Calculated properties

| Formula | Symmetry | Case | Method | Remark | Result |
|---|---|---|---|---|---|
| SrCa$_{2}$Se$_{3}$ | P-3m1 | Sr-on-Ca antisite defect, in the growth that favours it most | r²SCAN+rVV10 with HSE06 band edges | - | E$_{form}$ (E$_{F}$ at midgap) 0.08 eV |
| (1 0 0)-oriented Pt$_{3}$AgZn$_{2}$ surface | P4/mmm | terminated by a half layer of Pt over AgZn$_{2}$ | r²SCAN | - | vacuum work function 4.6 eV |
| Cu$_{2}$CdSiSeS$_{3}$ | Cm | N atom occupying a S lattice site, site 2a at 0.89 0 0.74, in the growth that favours it most | r²SCAN with HSE06 band edges | further charges may be stable | formation energy in the 0 charge state with the Fermi level at the valence band maximum 2.94 eV; formation energy in the -1 charge state with the Fermi level at the valence band maximum 3.64 eV |
| orthorhombic SrZrO$_{3}$ | Pnma | Cr atom occupying a Zr lattice site, in the growth that favours it most | r²SCAN with HSE06 band edges | - | E$_{form}$ (E$_{F}$ at midgap) 0.23 eV |
| Sr2IrGe | R3m | - | r²SCAN+rVV10 | - | N(E$_{F}$) with SOC 0.73 per eV per atom |
| (2 1 0)-oriented ordered Ga$_{0.25}$Al$_{0.75}$P surface | P-43m | terminated by a half layer of GaAl over 2 P, from the bulk band edges | HSE | - | electron affinity (EA) 3.6 eV |
| Ba2Pt2Ag | Immm | (101) surface, ending in half a plane of Ag over Ba | r²SCAN | - | outward shift δz of outer Ag atoms with respect to mid-slab -0.26 Å |
| (11-21)-oriented MoNiP surface | P-62m | terminated by NiP over Mo | r²SCAN | - | vacuum work function 4.7 eV |
| (1 0 0)-oriented Y$_{2}$PdSi$_{3}$ surface | Fmmm | terminated by a half layer of Y over PdSi$_{3}$ | r²SCAN | - | vacuum work function 2.6 eV |
| Mg2CdSeS2 | Cmc21 | Se vacancy | HSE | - | (0/+2) thermodynamic transition level above the valence band edge 1.80 eV; (0/+2) thermodynamic transition level below the conduction band edge 1.64 eV |
| wurtzite CdS | P6$_{3}$mc | N atom occupying a S lattice site | HSE | - | (−1/0) thermodynamic transition level above the valence band edge 0.64 eV; (−1/0) thermodynamic transition level below the conduction band edge 1.59 eV |
| (1 1 1)-oriented ScCrF$_{6}$ surface | Fm-3m | terminated by a half layer of Cr over 3 F | r²SCAN+U | - | lowest empty surface level below the bottom of the conduction band 1.17 eV; directionally averaged tensile surface stress 1.3 N/m |
| GdPd2Ge2 | I4/mmm | (103) surface, ending in Pd over Ge | r²SCAN | - | directionally averaged tensile surface stress 1.8 N/m |
| (1 1 0)-oriented Sc$_{6}$In$_{2}$O surface | Fm-3m | terminated by a half layer of Sc over Sc$_{2}$In$_{2}$O | r²SCAN | - | surface energy 1.3 J/m² |
| AlN | - | Zr–Ti complex (Zr$_{Al}$–Ti$_{Al}$) | r²SCAN | - | complex binding energy for (Ti$_{Al}$-Zr$_{Al}$)$^{+2}$ formed from Ti$_{Al}^{+1}$ + Zr$_{Al}^{+1}$ (isolated defects minus complex) -0.50 eV; complex binding energy for (Ti$_{Al}$-Zr$_{Al}$)$^{+1}$ formed from Ti$_{Al}^{0}$ + Zr$_{Al}^{+1}$ (isolated defects minus complex) 0.33 eV; complex binding energy for (Ti$_{Al}$-Zr$_{Al}$)$^{0}$ formed from Ti$_{Al}^{0}$ + Zr$_{Al}^{0}$ (isolated defects minus complex) 0.99 eV; complex binding energy for (Ti$_{Al}$-Zr$_{Al}$)$^{-1}$ formed from Ti$_{Al}^{-1}$ + Zr$_{Al}^{0}$ (isolated defects minus complex) 1.25 eV; complex binding energy for (Ti$_{Al}$-Zr$_{Al}$)$^{-2}$ formed from Ti$_{Al}^{-1}$ + Zr$_{Al}^{-1}$ (isolated defects minus complex) 0.96 eV |
| Ag$_{2}$Al$_{2}$SeS$_{3}$ | C2 | vanadium atom occupying an Al lattice site | r²SCAN with HSE06 band edges | - | PL FWHM (300 K, electron capture, initial charge +1) 0.28 eV |
| Pd$_{6}$Si$_{5}$ | P2$_{1}$/m | neutral Si monovacancy, site 2e at 0.06 0.25 0.44, Si-rich | r²SCAN | - | E$_{f}$ (unrelaxed) 1.34 eV; total moment difference (final − initial) 0.0 μ_B |
| 3C-SiC | - | N–N complex (N$_{C}$–N$_{C}$) | r²SCAN | - | complex binding energy for (N$_{C}$-N$_{C}$)$^{+2}$ formed from N$_{C}^{+1}$ + N$_{C}^{+1}$ (isolated defects minus complex) -0.48 eV |
| (0 0 1)-oriented Bi$_{4}$Nb$_{2}$O$_{11}$ surface | P-1 | terminated by a half layer of O over O, from the bulk band edges | r²SCAN | - | valence band maximum below the vacuum level 6.7 eV |
| (1 0 0)-oriented ordered Cd$_{0.5}$Zn$_{0.5}$Se surface | P-4m2 | terminated by CdSe over ZnSe, from the bulk band edges | r²SCAN+rVV10 | - | electron affinity (EA) 4.5 eV |
| (1 0 0)-oriented AgBF$_{4}$ surface | Pnma | terminated by F over Ag | r²SCAN | - | surface energy 0.3 J/m² |
| (0 0 1)-oriented LaZn$_{2}$Al surface | Cmcm | terminated by LaAl over Zn | r²SCAN | - | vacuum work function 3.1 eV |
| (0 3 1)-oriented La$_{4}$Zr$_{3}$O$_{12}$ surface | P-1 | terminated by La$_{4}$Zr$_{3}$O$_{12}$ over La$_{4}$Zr$_{3}$O$_{12}$ | r²SCAN | - | position of filled surface states above the valence band edge 0.36 eV; lowest empty surface level below the bottom of the conduction band 0.29 eV; directionally averaged tensile surface stress 1.3 N/m |
| WZ InP | - | Zn atom occupying an In lattice site, in the growth that favours it most | r²SCAN+rVV10 with HSE06 band edges | - | E$_{form}$ (E$_{F}$ at midgap) 0.25 eV |
| cubic In$_{2}$O$_{3}$ | - | N–Ga complex (N$_{O}$–Ga$_{In}$) | HSE | - | total magnetic moment in charge state +3 2 μ_B; total magnetic moment in charge state +2 1 μ_B; total magnetic moment in charge state +1 0 μ_B; total magnetic moment in charge state 0 1 μ_B; total magnetic moment in charge state -1 0 μ_B |
| Hf$_{3}$GeO$_{8}$ | I-42m | Nb atom occupying a Hf lattice site, site 4d at 0 0.5 0.25 | HSE | - | (0/+1) thermodynamic transition level above the valence band edge 3.77 eV; (0/+1) thermodynamic transition level below the conduction band edge 2.62 eV; (−1/0) thermodynamic transition level above the valence band edge 4.42 eV; (−1/0) thermodynamic transition level below the conduction band edge 1.97 eV |
| Er | P6$_{3}$/mmc | dilute-limit Ir incorporation | r²SCAN | it replaces Er | enthalpy of dissolution of the solute from its elemental form -0.20 eV; enthalpy of solution at saturation 2.48 eV; solute misfit volume -21.2 Å³ per solute atom |
| LiSr$_{2}$(CN$_{2}$)Br$_{3}$ | Fd-3m | Li-on-Sr antisite defect | r²SCAN with HSE06 band edges | further charges may be stable | unpaired electron count at charge 0 1; unpaired electron count at charge -1 0.00 |
| BaCu2Se2 | Pnma | interstitial H | DD-RSH-CAM | - | (0/+1) thermodynamic transition level above the valence band edge 0.55 eV; (0/+1) thermodynamic transition level below the conduction band edge 1.55 eV; (−1/0) thermodynamic transition level above the valence band edge 1.10 eV; (−1/0) thermodynamic transition level below the conduction band edge 1.00 eV |
| zinc-blende Si$_{0.5}$Ge$_{0.5}$ | - | Sb–B complex (Sb$_{Si}$–B$_{Ge}$), an ordered alloy | r²SCAN | - | minimum energy found with respect to the nearest pair for charge 0 and defect–defect distance 4.6 Å 0.21 eV |
| RhSbP | P2$_{1}$/c | Rh monovacancy, in the growth that favours it most | r²SCAN with HSE06 band edges | further charges may be stable | E$_{form}$ (E$_{F}$ at midgap) 3.79 eV |
| CsTmS$_{2}$ | R-3m | F atom occupying a S lattice site, in the growth that favours it most | r²SCAN+rVV10 with HSE06 band edges | - | E$_{form}$ (E$_{F}$ at midgap) -0.41 eV |